Relaxed structures from a DFT study of Gd in place of Al at the 180° domain wall on (10-10) in wurtzite AlN

They can include metastable forms and reference structures, such as a clean host or a free molecule. Learned potentials proposed many of the starting structures, and made any amorphous part.

The defect with the wall at one place (Al215GdN216), relaxed in r2SCAN+rVV10:
432
Lattice="14.9181 0 0 0 12.4148 0 -0.0006 1.5534 24.2525" pbc="T T T"
N 2.713 2.243 0.938
Al 4.632 2.243 0.944
N 7.684 2.243 0.937
Al 9.604 2.243 0.943
N 12.657 2.243 0.94
Al 14.577 2.243 0.944
N 2.714 5.347 0.936
Al 4.632 5.347 0.942
N 7.684 5.347 0.936
Al 9.603 5.347 0.942
N 12.656 5.347 0.937
Al 14.576 5.347 0.939
N 2.713 8.45 0.937
Al 4.632 8.45 0.943
N 7.684 8.45 0.937
Al 9.604 8.45 0.942
Al 14.577 8.45 0.943
N 12.657 8.45 0.938
N 2.713 11.554 0.938
Al 4.632 11.554 0.943
N 7.684 11.554 0.937
Al 9.604 11.554 0.943
N 12.657 11.554 0.939
Al 14.577 11.554 0.943
N 0.243 0.691 1.807
Al 2.13 0.691 1.798
N 5.215 0.691 1.809
Al 7.102 0.691 1.798
N 10.188 0.691 1.809
Al 12.075 0.691 1.8
N 0.243 3.797 1.804
Al 2.131 3.796 1.797
N 5.216 3.795 1.809
Al 7.102 3.795 1.797
N 10.187 3.795 1.808
Al 12.073 3.795 1.797
N 0.243 6.896 1.804
Al 2.131 6.897 1.797
N 5.216 6.898 1.809
Al 7.102 6.898 1.797
N 10.187 6.898 1.808
Al 12.073 6.898 1.797
N 0.243 10.001 1.806
Al 2.13 10.002 1.798
N 5.215 10.002 1.809
Al 7.102 10.002 1.797
N 10.188 10.002 1.808
Al 12.075 10.002 1.799
N 2.722 0.692 3.596
Al 4.618 0.692 3.604
N 7.695 0.692 3.596
Al 9.591 0.692 3.602
N 12.667 0.692 3.599
Al 14.564 0.693 3.6
N 2.723 3.798 3.595
Al 4.618 3.796 3.603
N 7.694 3.797 3.595
Al 9.589 3.797 3.603
N 12.666 3.797 3.595
Al 14.562 3.8 3.595
N 2.723 6.896 3.595
Al 4.618 6.897 3.603
N 7.694 6.897 3.595
Al 9.589 6.897 3.602
N 12.666 6.896 3.595
Al 14.562 6.893 3.595
N 2.722 10.001 3.596
Al 4.618 10.002 3.603
N 7.695 10.001 3.595
Al 9.591 10.001 3.602
N 12.667 10.002 3.598
Al 14.564 10.001 3.6
Al 2.133 2.246 4.481
N 5.21 2.244 4.489
Al 7.104 2.245 4.481
N 10.179 2.245 4.489
Al 12.075 2.245 4.481
N 0.237 2.252 4.473
N 0.235 5.347 4.491
Al 2.132 5.347 4.485
N 5.208 5.347 4.494
Al 7.104 5.347 4.486
N 10.179 5.347 4.493
Al 12.076 5.347 4.485
N 0.237 8.441 4.473
Al 2.133 8.447 4.481
N 5.21 8.449 4.489
Al 7.104 8.448 4.481
N 10.179 8.448 4.489
Al 12.075 8.448 4.481
N 0.235 11.554 4.482
Al 2.132 11.554 4.482
N 5.21 11.554 4.488
Al 7.104 11.554 4.479
N 10.182 11.554 4.488
Al 12.079 11.554 4.487
Al 4.624 2.247 6.288
Al 9.584 2.249 6.286
N 12.671 2.246 6.276
N 2.74 2.251 6.274
N 7.699 2.25 6.276
Al 14.56 2.257 6.263
N 2.727 5.347 6.282
Al 4.614 5.347 6.292
N 7.701 5.347 6.281
Al 9.588 5.347 6.292
N 12.674 5.347 6.28
Al 14.562 5.347 6.29
N 2.74 8.443 6.274
Al 4.624 8.447 6.288
N 7.699 8.443 6.276
Al 9.584 8.444 6.286
N 12.671 8.448 6.276
Al 14.56 8.437 6.263
N 2.746 11.554 6.274
Al 4.631 11.554 6.29
N 7.697 11.554 6.273
Al 9.581 11.554 6.281
N 12.67 11.554 6.29
Al 14.563 11.554 6.285
N 0.254 0.715 7.084
Al 2.164 0.695 7.129
Al 7.13 0.694 7.142
N 10.15 0.692 7.143
Al 12.07 0.699 7.143
Al 2.146 3.794 7.149
Al 7.115 3.798 7.15
Al 12.09 3.796 7.149
Al 2.146 6.9 7.149
Al 7.115 6.896 7.15
Al 12.09 6.897 7.149
N 0.254 9.978 7.084
Al 2.164 9.999 7.129
Al 7.13 9.999 7.142
N 10.15 10.002 7.144
Al 12.07 9.995 7.143
N 5.209 0.696 7.151
N 0.225 3.795 7.153
N 5.197 3.797 7.156
N 10.17 3.796 7.155
N 0.225 6.899 7.153
N 5.197 6.896 7.156
N 10.17 6.898 7.155
N 5.209 9.998 7.151
Al 0.304 0.717 8.942
Al 0.304 9.977 8.942
N 2.235 0.686 9.02
Al 5.326 0.7 9.026
N 7.241 0.696 9.021
Al 10.235 0.704 9.025
N 12.137 0.721 9.018
Al 0.318 3.793 9.032
N 2.24 3.791 9.031
Al 5.292 3.796 9.034
N 7.21 3.799 9.028
Al 10.269 3.8 9.034
N 12.189 3.8 9.027
Al 0.318 6.901 9.032
N 2.24 6.903 9.031
Al 5.292 6.898 9.034
N 7.21 6.895 9.028
Al 10.269 6.894 9.034
N 12.19 6.894 9.027
N 2.235 10.008 9.02
Al 5.326 9.994 9.026
N 7.241 9.998 9.021
Al 10.235 9.99 9.025
N 12.137 9.973 9.018
N 14.537 11.554 9.572
Al 12.705 11.555 9.809
Al 2.823 2.236 9.893
N 4.717 2.239 9.906
Al 12.752 2.246 9.898
N 14.652 2.232 9.908
Al 7.798 2.253 9.892
N 9.675 2.255 9.902
Al 2.821 5.347 9.892
N 4.708 5.347 9.904
Al 7.794 5.347 9.895
N 9.681 5.347 9.905
Al 12.768 5.347 9.897
N 14.659 5.347 9.902
Al 7.798 8.441 9.892
N 9.675 8.439 9.902
Al 12.752 8.448 9.898
Al 2.823 8.458 9.893
N 4.717 8.455 9.906
N 14.652 8.462 9.908
Al 2.897 11.554 9.854
N 4.77 11.554 9.871
Al 7.798 11.554 9.901
N 9.694 11.554 9.91
N 2.232 2.24 11.697
N 7.222 2.248 11.693
Al 0.33 2.311 11.72
Al 5.333 2.255 11.7
Al 10.262 2.255 11.697
N 12.145 2.27 11.688
Al 0.344 5.347 11.697
N 2.239 5.347 11.692
Al 5.308 5.347 11.699
N 7.202 5.347 11.694
Al 10.278 5.347 11.702
N 12.169 5.347 11.692
Al 0.33 8.383 11.72
Al 5.333 8.439 11.7
N 7.222 8.446 11.693
Al 10.262 8.439 11.697
N 12.145 8.425 11.688
N 2.232 8.454 11.697
Gd 0.281 11.555 11.67
N 2.506 11.554 11.69
Al 5.287 11.554 11.7
N 7.201 11.555 11.694
Al 10.315 11.555 11.7
N 12.258 11.555 11.693
Al 2.823 3.797 12.592
N 4.721 3.797 12.593
Al 7.791 3.8 12.595
N 9.684 3.801 12.6
Al 12.76 3.806 12.594
N 14.659 3.841 12.603
Al 2.823 6.897 12.592
N 4.721 6.897 12.593
Al 7.791 6.894 12.595
N 9.684 6.893 12.6
Al 12.76 6.889 12.594
N 14.659 6.853 12.603
Al 12.713 9.941 12.631
Al 2.893 9.978 12.606
N 4.774 9.976 12.609
Al 7.795 10.008 12.589
N 9.705 10.007 12.592
Al 2.893 13.131 12.606
N 4.774 13.133 12.609
Al 7.795 13.101 12.589
N 9.705 13.102 12.592
Al 12.713 13.169 12.631
N 14.565 0.932 12.74
N 14.565 9.762 12.74
Al 0.328 3.803 14.398
N 2.231 3.795 14.386
Al 5.306 3.797 14.389
N 7.202 3.797 14.387
Al 10.279 3.797 14.39
N 12.177 3.796 14.39
Al 0.328 6.891 14.398
N 2.231 6.899 14.386
Al 5.306 6.898 14.389
N 7.202 6.897 14.387
Al 10.279 6.897 14.39
N 12.178 6.898 14.39
Al 0.328 9.95 14.448
N 2.233 9.999 14.384
Al 5.331 9.997 14.399
N 7.224 10.001 14.392
Al 10.261 10.001 14.402
N 12.147 9.998 14.419
N 2.233 13.11 14.384
Al 5.331 13.112 14.399
N 7.224 13.108 14.392
Al 10.261 13.108 14.402
N 12.147 13.112 14.419
Al 0.328 13.159 14.448
Al 2.823 2.248 15.289
N 4.721 2.245 15.288
Al 7.794 2.25 15.287
N 9.687 2.252 15.29
Al 12.763 2.251 15.3
N 14.66 2.278 15.341
Al 2.817 5.347 15.285
N 4.715 5.347 15.284
Al 7.793 5.347 15.284
N 9.69 5.347 15.287
Al 12.767 5.347 15.29
N 14.663 5.347 15.3
Al 2.823 8.447 15.289
N 4.721 8.449 15.288
Al 7.794 8.445 15.287
N 9.687 8.443 15.29
Al 12.763 8.444 15.3
N 14.66 8.416 15.341
Al 2.823 11.555 15.279
N 4.725 11.555 15.28
Al 7.796 11.555 15.291
N 9.684 11.555 15.294
Al 12.755 11.555 15.289
N 14.663 11.555 15.28
N 2.236 2.246 17.083
Al 5.307 2.245 17.08
N 7.203 2.245 17.078
Al 10.277 2.246 17.082
N 12.173 2.248 17.09
Al 0.337 2.257 17.109
Al 0.333 5.347 17.089
N 2.232 5.347 17.079
Al 5.306 5.347 17.076
N 7.204 5.347 17.076
Al 10.279 5.347 17.079
N 12.176 5.347 17.081
Al 0.337 8.438 17.109
N 2.236 8.449 17.083
Al 5.307 8.45 17.08
Al 10.277 8.449 17.082
N 12.173 8.447 17.09
N 7.203 8.45 17.078
Al 0.333 11.555 17.081
N 2.232 11.555 17.073
Al 5.306 11.555 17.077
N 7.202 11.555 17.079
Al 10.281 11.555 17.082
N 12.179 11.555 17.085
Al 2.823 3.798 17.976
N 4.72 3.797 17.974
Al 7.793 3.797 17.972
N 9.689 3.797 17.975
Al 12.766 3.798 17.98
N 14.663 3.804 17.995
Al 2.823 6.897 17.976
N 4.719 6.898 17.974
Al 7.793 6.898 17.972
N 9.689 6.898 17.975
Al 12.766 6.897 17.98
N 14.663 6.891 17.995
Al 2.822 10.004 17.972
N 4.718 10.003 17.972
Al 7.793 10.003 17.972
N 9.69 10.003 17.974
Al 12.766 10.002 17.976
N 14.665 10.003 17.979
Al 2.822 13.106 17.972
N 4.718 13.106 17.972
Al 7.793 13.107 17.972
N 9.69 13.107 17.974
Al 12.766 13.108 17.976
N 14.665 13.107 17.98
Al 0.335 3.799 19.779
N 2.234 3.797 19.768
Al 5.307 3.796 19.766
N 7.205 3.796 19.764
Al 10.278 3.796 19.767
N 12.176 3.797 19.771
Al 0.335 6.896 19.779
N 2.234 6.899 19.768
Al 5.307 6.899 19.766
N 7.205 6.899 19.764
Al 10.278 6.899 19.767
N 12.176 6.898 19.771
Al 0.334 10.004 19.771
N 2.233 10.004 19.764
Al 5.306 10.004 19.765
N 7.205 10.003 19.763
Al 10.279 10.003 19.766
N 12.177 10.003 19.768
Al 0.334 13.106 19.771
N 2.233 13.106 19.764
Al 5.306 13.107 19.765
N 7.204 13.107 19.764
Al 10.279 13.107 19.766
N 12.177 13.107 19.768
Al 2.825 2.244 20.654
N 4.719 2.244 20.658
Al 7.797 2.244 20.653
N 9.691 2.244 20.659
Al 12.769 2.244 20.656
N 14.665 2.243 20.663
Al 2.826 5.348 20.657
N 4.72 5.348 20.66
Al 7.796 5.348 20.653
N 9.69 5.348 20.66
Al 12.769 5.347 20.659
N 14.664 5.347 20.671
Al 2.825 8.452 20.654
N 4.719 8.452 20.658
Al 7.797 8.451 20.652
N 9.691 8.451 20.659
Al 12.769 8.451 20.656
N 14.665 8.452 20.663
Al 2.825 11.555 20.654
N 4.719 11.555 20.658
Al 7.797 11.555 20.652
N 9.691 11.555 20.659
Al 12.769 11.555 20.655
N 14.664 11.555 20.663
N 2.226 2.244 22.447
N 7.198 2.244 22.446
N 12.17 2.244 22.449
N 2.227 5.348 22.449
N 7.198 5.348 22.446
N 2.226 8.452 22.447
N 7.198 8.452 22.445
N 12.17 8.452 22.448
N 2.226 11.555 22.447
N 7.198 11.555 22.445
N 12.17 11.555 22.448
Al 0.338 2.243 22.46
Al 5.311 2.244 22.456
Al 10.283 2.244 22.457
Al 0.339 5.348 22.463
Al 5.311 5.348 22.457
Al 10.282 5.348 22.457
N 12.169 5.347 22.45
Al 0.338 8.452 22.459
Al 5.311 8.452 22.455
Al 10.283 8.452 22.456
Al 0.338 11.555 22.459
Al 5.311 11.555 22.456
Al 10.283 11.555 22.456
Al 2.811 3.795 23.314
N 4.73 3.796 23.318
Al 7.782 3.796 23.312
N 9.701 3.796 23.319
Al 12.754 3.796 23.315
N 14.674 3.795 23.321
Al 2.811 6.9 23.312
N 4.73 6.9 23.317
Al 7.782 6.9 23.311
N 9.701 6.9 23.318
Al 12.754 6.9 23.313
N 14.673 6.901 23.318
Al 2.81 10.004 23.313
N 4.73 10.004 23.318
Al 7.782 10.003 23.312
N 9.701 10.004 23.318
Al 12.754 10.004 23.314
N 14.674 10.004 23.319
Al 2.81 13.107 23.313
N 4.73 13.107 23.318
Al 7.782 13.107 23.312
N 9.701 13.107 23.318
Al 12.755 13.107 23.314
N 14.674 13.107 23.32

The defect with the wall at one place (Al215GdN216), relaxed in r2SCAN+rVV10:
432
Lattice="14.9181 0 0 0 12.4148 0 -0.0006 1.5534 24.2525" pbc="T T T"
N 2.714 2.243 0.936
Al 4.634 2.243 0.942
N 7.685 2.243 0.939
Al 9.604 2.242 0.944
N 12.658 2.243 0.94
Al 14.578 2.243 0.941
N 2.715 5.347 0.933
Al 4.634 5.347 0.941
N 7.685 5.346 0.939
Al 9.603 5.347 0.944
N 12.656 5.347 0.937
Al 14.576 5.347 0.937
N 2.714 8.45 0.935
Al 4.634 8.45 0.942
N 12.658 8.45 0.938
Al 14.578 8.449 0.94
N 7.685 8.45 0.939
Al 9.604 8.45 0.944
N 2.714 11.554 0.936
Al 4.634 11.554 0.942
N 7.685 11.554 0.939
Al 9.605 11.554 0.944
N 12.658 11.554 0.939
Al 14.578 11.554 0.941
N 0.245 0.691 1.802
Al 2.133 0.691 1.796
N 5.218 0.691 1.808
Al 7.104 0.691 1.801
N 10.189 0.691 1.811
Al 12.076 0.691 1.8
N 0.245 3.798 1.8
Al 2.133 3.796 1.794
N 5.218 3.795 1.808
Al 7.104 3.795 1.801
N 10.187 3.795 1.811
Al 12.074 3.796 1.798
N 0.245 6.895 1.8
Al 2.133 6.897 1.795
N 5.218 6.898 1.808
Al 7.104 6.898 1.801
N 10.188 6.898 1.811
Al 12.074 6.898 1.798
N 0.245 10.001 1.802
Al 2.132 10.001 1.796
N 5.218 10.002 1.808
Al 7.104 10.002 1.801
N 10.189 10.002 1.811
Al 12.076 10.002 1.799
N 2.726 0.693 3.593
Al 4.621 0.692 3.602
N 7.698 0.691 3.599
Al 9.592 0.691 3.604
N 12.67 0.692 3.597
Al 14.566 0.694 3.593
N 2.727 3.799 3.59
Al 4.621 3.796 3.601
N 7.697 3.795 3.599
Al 9.591 3.795 3.604
N 12.667 3.797 3.595
Al 14.563 3.802 3.589
N 2.727 6.895 3.59
Al 4.621 6.897 3.601
N 7.697 6.898 3.599
Al 9.591 6.898 3.604
N 12.667 6.896 3.595
Al 14.563 6.892 3.589
N 2.726 10 3.592
Al 4.621 10.001 3.602
N 7.698 10.002 3.599
Al 9.592 10.002 3.604
N 12.67 10.001 3.597
Al 14.566 9.999 3.593
Al 2.139 2.248 4.479
N 5.215 2.244 4.489
Al 7.112 2.243 4.491
N 10.182 2.243 4.494
Al 12.079 2.245 4.486
N 0.24 2.255 4.466
N 0.238 5.347 4.488
Al 2.138 5.347 4.487
N 5.212 5.347 4.493
Al 7.11 5.347 4.492
N 10.183 5.347 4.494
Al 12.081 5.347 4.49
N 0.24 8.439 4.466
Al 2.139 8.445 4.479
N 5.215 8.449 4.489
Al 12.079 8.448 4.486
Al 7.112 8.45 4.491
N 10.182 8.45 4.494
N 0.241 11.554 4.47
Al 2.139 11.554 4.481
N 5.213 11.554 4.49
Al 7.111 11.554 4.491
N 10.187 11.554 4.493
Al 12.086 11.554 4.488
Al 14.566 2.266 6.249
Al 14.566 8.427 6.249
Al 4.628 2.246 6.281
N 7.702 2.244 6.286
Al 9.599 2.243 6.289
N 12.667 2.25 6.278
N 2.733 2.253 6.268
N 2.725 5.347 6.281
Al 4.624 5.347 6.287
N 7.698 5.347 6.285
Al 9.595 5.347 6.287
N 12.671 5.347 6.284
Al 14.57 5.347 6.284
N 2.733 8.44 6.268
Al 4.628 8.448 6.281
N 7.702 8.449 6.286
N 12.667 8.444 6.278
Al 9.599 8.45 6.289
N 2.729 11.554 6.275
Al 4.629 11.554 6.284
N 7.704 11.554 6.283
Al 9.6 11.554 6.286
N 12.676 11.554 6.283
Al 14.579 11.554 6.261
N 0.246 0.724 7.099
Al 2.139 0.702 7.149
N 0.246 9.969 7.099
Al 2.139 9.992 7.149
N 5.223 0.694 7.171
Al 7.114 0.69 7.174
N 10.187 0.689 7.184
Al 12.082 0.694 7.167
N 0.238 3.797 7.176
Al 2.136 3.794 7.17
N 5.213 3.795 7.181
Al 7.107 3.795 7.175
N 10.184 3.796 7.181
Al 12.078 3.797 7.176
N 0.238 6.897 7.176
Al 2.136 6.899 7.17
N 5.213 6.898 7.181
Al 7.107 6.898 7.175
N 10.184 6.897 7.181
Al 12.078 6.896 7.176
N 5.223 10 7.171
Al 7.114 10.003 7.174
N 10.187 10.005 7.184
Al 12.081 10 7.167
N 2.759 0.719 8.935
Al 14.582 0.722 8.878
N 2.759 9.974 8.935
Al 14.582 9.972 8.878
Al 4.637 0.702 8.968
N 7.711 0.685 8.972
Al 9.597 0.687 8.984
N 12.687 0.699 8.964
N 2.732 3.794 8.966
Al 4.621 3.794 8.98
N 7.703 3.797 8.969
Al 9.588 3.797 8.977
N 12.675 3.797 8.972
Al 14.565 3.796 8.977
N 2.732 6.9 8.966
Al 4.622 6.9 8.98
N 7.703 6.897 8.969
Al 9.588 6.896 8.977
N 12.675 6.897 8.972
Al 14.565 6.898 8.977
Al 4.637 9.992 8.968
N 7.711 10.008 8.972
Al 9.597 10.007 8.984
N 12.687 9.994 8.964
N 0.324 11.554 9.524
N 0.226 2.234 9.847
Al 2.151 2.239 9.835
N 5.214 2.247 9.847
Al 7.132 2.243 9.84
N 10.162 2.243 9.839
Al 12.085 2.248 9.842
N 0.234 5.347 9.84
Al 2.156 5.347 9.834
N 5.198 5.347 9.844
Al 7.118 5.347 9.84
N 10.167 5.347 9.846
Al 12.086 5.347 9.845
N 5.215 8.447 9.847
Al 12.085 8.446 9.842
N 0.226 8.46 9.847
Al 2.151 8.454 9.835
Al 7.132 8.451 9.84
N 10.162 8.451 9.839
Al 2.213 11.554 9.762
N 5.201 11.554 9.831
Al 7.113 11.554 9.843
Al 12.112 11.554 9.825
N 10.206 11.554 9.863
N 2.4 11.555 11.642
Al 5.313 2.248 11.726
N 7.234 2.243 11.72
Al 0.322 2.324 11.743
N 2.242 2.251 11.715
Al 10.24 2.257 11.72
N 12.143 2.277 11.718
Al 0.338 5.347 11.72
N 2.257 5.347 11.713
Al 5.293 5.347 11.723
N 7.211 5.347 11.719
Al 10.258 5.347 11.727
N 12.171 5.347 11.722
Al 0.322 8.37 11.743
N 2.242 8.444 11.715
Al 5.313 8.446 11.726
Al 10.24 8.437 11.72
N 12.143 8.417 11.718
N 7.234 8.452 11.72
Gd 0.099 11.555 11.696
Al 5.261 11.555 11.715
N 7.204 11.555 11.72
Al 10.308 11.555 11.738
N 12.298 11.555 11.741
Al 2.831 3.797 12.586
N 4.718 3.795 12.595
Al 7.79 3.8 12.591
N 9.672 3.801 12.603
Al 12.765 3.811 12.591
N 14.65 3.85 12.605
N 14.65 6.844 12.605
Al 2.831 6.897 12.586
N 4.718 6.899 12.595
Al 7.79 6.895 12.591
N 9.672 6.893 12.603
Al 12.765 6.884 12.591
Al 2.848 9.996 12.571
N 4.732 9.987 12.602
Al 7.798 10.011 12.584
N 9.701 10.009 12.599
Al 2.848 13.113 12.571
N 4.732 13.122 12.602
Al 7.798 13.098 12.584
N 9.701 13.1 12.599
Al 12.702 9.91 12.658
Al 12.702 13.2 12.658
N 14.547 0.975 12.764
N 14.547 9.719 12.764
Al 0.327 3.804 14.403
N 2.228 3.795 14.383
Al 5.305 3.797 14.393
N 7.197 3.798 14.388
Al 10.277 3.797 14.395
N 12.174 3.796 14.392
Al 0.327 6.89 14.403
N 2.228 6.899 14.383
Al 5.305 6.898 14.393
N 7.197 6.897 14.388
Al 10.277 6.897 14.395
N 12.174 6.898 14.392
N 2.225 10.002 14.375
Al 5.315 10 14.392
N 7.211 10.001 14.387
Al 10.252 10 14.416
N 12.134 9.995 14.438
N 2.225 13.108 14.375
Al 5.315 13.109 14.392
N 7.211 13.108 14.386
Al 10.252 13.11 14.416
N 12.134 13.115 14.438
Al 0.326 9.943 14.457
Al 0.326 13.166 14.457
Al 2.817 2.245 15.28
N 4.716 2.244 15.284
Al 7.783 2.249 15.285
N 9.677 2.253 15.293
Al 12.759 2.256 15.309
Al 2.812 5.347 15.282
N 4.711 5.347 15.283
Al 7.788 5.347 15.284
N 9.687 5.347 15.288
Al 12.762 5.347 15.291
N 14.659 5.347 15.303
Al 2.817 8.45 15.28
Al 7.783 8.446 15.285
N 9.677 8.441 15.293
Al 12.759 8.439 15.309
N 4.716 8.451 15.284
Al 2.813 11.555 15.272
N 4.716 11.555 15.278
Al 7.78 11.555 15.288
N 9.671 11.555 15.298
Al 12.748 11.555 15.296
N 14.654 11.555 15.276
N 14.656 2.283 15.351
N 14.656 8.411 15.351
N 2.233 2.245 17.079
Al 5.301 2.244 17.078
N 7.197 2.244 17.078
Al 10.271 2.247 17.085
N 12.166 2.249 17.096
Al 0.336 2.259 17.114
Al 0.33 5.347 17.091
N 2.229 5.347 17.078
Al 5.303 5.347 17.076
N 7.199 5.347 17.076
Al 10.275 5.347 17.081
N 12.172 5.347 17.084
Al 0.335 8.436 17.114
N 2.233 8.45 17.079
Al 10.271 8.448 17.085
N 12.166 8.446 17.096
Al 5.301 8.451 17.078
N 7.197 8.451 17.078
Al 0.327 11.555 17.081
N 2.226 11.555 17.069
Al 5.299 11.555 17.075
N 7.195 11.555 17.079
Al 10.274 11.555 17.086
N 12.172 11.555 17.091
Al 2.82 3.797 17.973
N 4.716 3.797 17.972
Al 7.788 3.796 17.972
N 9.684 3.798 17.977
Al 12.762 3.799 17.984
N 14.66 3.805 17.998
Al 2.82 6.898 17.973
N 4.716 6.898 17.972
Al 7.788 6.898 17.972
N 9.684 6.897 17.977
Al 12.762 6.896 17.984
N 14.659 6.89 17.998
Al 2.817 10.004 17.969
N 4.714 10.004 17.971
Al 7.787 10.003 17.971
N 9.684 10.002 17.976
Al 12.761 10.001 17.979
N 14.661 10.004 17.98
Al 2.817 13.105 17.969
N 4.714 13.106 17.971
Al 7.787 13.107 17.972
N 9.684 13.108 17.976
Al 12.761 13.109 17.98
N 14.661 13.106 17.98
Al 0.333 3.8 19.781
N 2.232 3.796 19.767
Al 5.304 3.796 19.765
N 7.202 3.796 19.765
Al 10.274 3.797 19.769
N 12.172 3.797 19.774
Al 0.333 6.895 19.781
N 2.232 6.899 19.766
Al 5.304 6.899 19.765
N 7.202 6.899 19.765
Al 10.274 6.898 19.769
N 12.172 6.898 19.773
Al 0.331 10.005 19.771
N 2.23 10.004 19.762
Al 5.303 10.004 19.764
N 7.201 10.003 19.764
Al 10.275 10.003 19.768
N 12.174 10.003 19.77
Al 0.331 13.105 19.771
N 2.23 13.106 19.763
Al 5.303 13.106 19.764
N 7.201 13.107 19.764
Al 10.275 13.108 19.768
N 12.174 13.107 19.77
Al 2.823 2.243 20.653
N 4.717 2.243 20.657
Al 7.794 2.244 20.653
N 9.688 2.244 20.661
Al 12.767 2.244 20.658
N 14.663 2.243 20.663
Al 2.825 5.348 20.655
N 4.718 5.348 20.659
Al 7.794 5.348 20.654
N 9.687 5.348 20.662
Al 12.767 5.347 20.661
N 14.662 5.347 20.672
Al 2.823 8.452 20.652
N 4.718 8.452 20.657
Al 7.794 8.451 20.653
N 9.688 8.451 20.66
Al 12.767 8.451 20.657
N 14.662 8.453 20.662
Al 2.823 11.555 20.652
N 4.717 11.555 20.657
Al 7.794 11.555 20.653
N 9.688 11.555 20.66
Al 12.766 11.555 20.657
N 14.662 11.555 20.663
N 2.225 2.244 22.446
N 7.197 2.244 22.447
N 12.169 2.244 22.45
N 2.226 5.348 22.448
N 7.198 5.348 22.447
N 2.225 8.452 22.445
N 7.198 8.452 22.446
N 12.168 8.452 22.449
N 2.225 11.555 22.445
N 7.198 11.555 22.446
N 12.168 11.555 22.449
Al 0.338 2.243 22.459
Al 5.31 2.244 22.455
Al 10.281 2.244 22.458
Al 0.338 5.348 22.463
Al 5.311 5.348 22.456
Al 10.28 5.348 22.459
N 12.167 5.347 22.452
Al 0.338 8.452 22.457
Al 5.311 8.452 22.454
Al 10.281 8.452 22.457
Al 0.337 11.555 22.458
Al 5.31 11.555 22.455
Al 10.281 11.555 22.457
Al 2.811 3.796 23.312
N 4.73 3.796 23.317
Al 7.781 3.796 23.314
N 9.7 3.795 23.32
Al 12.753 3.796 23.315
N 14.673 3.795 23.319
Al 2.812 6.9 23.311
N 4.731 6.9 23.316
Al 7.781 6.9 23.314
N 9.7 6.9 23.32
Al 12.752 6.9 23.313
N 14.672 6.901 23.316
Al 2.811 10.004 23.311
N 4.73 10.004 23.317
Al 7.781 10.004 23.314
N 9.7 10.004 23.319
Al 12.753 10.004 23.314
N 14.673 10.004 23.317
Al 2.811 13.107 23.312
N 4.73 13.107 23.317
Al 7.781 13.107 23.314
N 9.701 13.107 23.319
Al 12.753 13.107 23.314
N 14.673 13.106 23.318
